formula & symmetry & system & theory & remark & substitution energy [eV] \\
\hline
Cu & - & substitutional Bi (BiCu), 1 in every 27 substituted & PBEsol & doubtful & 1.75 \\
Mg2WRh3 & P4/mmm & Pb substituting for Mg, 1 in 8 & r2SCAN & - & 0.54 \\
Sc2RuAgC & P4/mmm & B substituting for C, 1 in 6 & r2SCAN & - & 1.05 \\
Ag4Au5 & I4/mmm & Cu incorporated on the Au sublattice (CuAu) (next to 4 Ag and 8 Au), 1 in every 15 substituted & r2SCAN & - & 0.23 \\
Mg2ZrFeRh4 & P4/mmm & Cu substituting for Mg (site 1 of 2), 1 in 8 & r2SCAN+rVV10 & doubtful: it includes the strain energy of another functional's geometry & 1.26 \\
AgSrSi & P63/mmc & Ba incorporated on the Sr sublattice (BaSr), 1 in every 8 substituted & HSE06 & - & 0.10 \\
SnPtTi6 & Pm-3 & Zn incorporated on the Pt sublattice (ZnPt), 1 in every 4 substituted & HSE06 & - & 2.67 \\
VRbN2 & Fd-3m & As incorporated on the N sublattice (As_N), 1 in every 16 substituted & PBEsol & doubtful: the cell's symmetry or starting geometry may have kept it from a lower structure & 1.99 \\
Pd4TiHf2As4 & Pm & Si incorporated on the As sublattice (SiAs) (next to 2 Hf, 4 Pd and 1 Ti), 1 in every 16 substituted & r2SCAN+SOC & doubtful: it includes the strain energy of another functional's geometry & 0.50 \\
SnGe2 & I41/amd & In incorporated on the Sn sublattice (InSn), 1 in every 10 substituted & HSE06 & - & 0.46 \\
Ca2SnSe4 & Pbam & Br substituting for Se (next to 4 Ca and 1 Sn), 1 in 16 & r2SCAN+SOC & doubtful: it includes the strain energy of another functional's geometry & -0.62 \\
La2AgIr3Ge4 & C222 & Mn substituting for Ir (4-fold site), 1 in 9 & r2SCAN & - & 0.20 \\
AlIn2As3 & P1 & Ge incorporated on the In sublattice (GeIn) (site 1 of 4), 1 in every 12 substituted & HSE06 & doubtful: the k-mesh, or the interpolation on it, may be too coarse & 1.47 \\
ZnMgS2 & Pmn21 & Al incorporated on the Zn sublattice (AlZn), 1 in every 16 substituted & MACE-MPA-0 (machine-learned potential) & - & -0.64 \\
LiNbO3-type SnZnO3 & - & Sc incorporated on the Zn sublattice (ScZn), 1 in every 8 substituted & PET-MAD-S 1.6+D3(BJ) (machine-learned potential) & - & -4.90 \\
TaNb2CN2 & P3m1 & B substituting for C (site 1 of 2), 1 in 8 & PBEsol & - & 0.74 \\
Hg4MgTe5 & Cm & Ga incorporated on the Hg sublattice (GaHg) (site 3 of 4), 1 in every 12 substituted & HSE06 & doubtful: it includes the strain energy of another functional's geometry & 0.34 \\
beta-Y2Si2O7 & C2/m & Mn substituting for Y, 1 in 6 & r2SCAN & - & 5.80 \\
Cu2Ag3La2 & C2/m & Au incorporated on the Ag sublattice (AuAg) (11-fold site), 1 in every 12 substituted & SevenNet-l3i5 (machine-learned potential) & - & -0.72 \\
Sn3Ca4GeN8 & R-3m & Bi incorporated on the Sn sublattice (BiSn), 1 in every 6 substituted & r2SCAN & - & 2.93 \\
Nb2C & P-3m1 & Cd incorporated on the Nb sublattice (CdNb), 1 in every 18 substituted & PET-OMAD-S (machine-learned potential) & - & 2.76 \\
SnCaN2 & I-42d & C incorporated on the N sublattice (CN), 1 in every 16 substituted & HSE06 & - & 3.25 \\
Zn2Ni9Sb & P4/mmm & As incorporated on the Sb sublattice (AsSb), 1 in every 4 substituted & r2SCAN+rVV10 & - & -0.14 \\
Ge2N2O & Cm & Ag incorporated on the Ge sublattice (AgGe), 1 in every 12 substituted & HSE06 & - & 8.24 \\
α-P3N5 & C2/c & As incorporated on the N sublattice (AsN) (site 2 of 3), 1 in every 20 substituted & PET-OMat-S (machine-learned potential) & - & 3.79 \\
RhLaMgSi2 & I-4m2 & Sn incorporated on the Si sublattice (SnSi), 1 in every 10 substituted & HSE06 & - & 0.53 \\
IrWO5 & Amm2 & Cl substituting for O (next to 2 Ir and 1 W), 1 in 20 & HSE06 & - & 1.94 \\
corundum-type Ti2O3 & R-3c & Mg substituting for Ti, 1 in 16 & r2SCAN+rVV10 & - & -0.11 \\
Ga2ZnAgSc4 & R-3m & La incorporated on the Sc sublattice (LaSc) (8-fold site), 1 in every 16 substituted & PET-OMat-S (machine-learned potential) & - & 0.76 \\
Nb3Te & Pm-3n & B incorporated on the Te sublattice (BTe), 1 in every 8 substituted & r2SCAN+SOC & - & 1.53 \\
Co4WTi & P-6m2 & vanadium incorporated on the Ti sublattice, 1 in every 6 substituted & r2SCAN+rVV10 & doubtful: it includes the strain energy of another functional's geometry & 0.51 \\
akimotoite (MgSiO3) & R-3 & Ir substituting for Si, 1 in 14 & r2SCAN+D3(BJ) & doubtful: the run may have ended in a false, metastable or unconverged electronic or spin state & 7.84 \\